DFT results

Calculations on Se4TeZn5 [I-4m2, #119] with r²SCAN yield a total magnetic moment per atom of 0.00 μB/atom.
With r2SCAN+U, we obtain for Ca8Fe6O48Si16SnZn [C2, #5] a shear modulus of 51 GPa and an E-modulus of 132 GPa.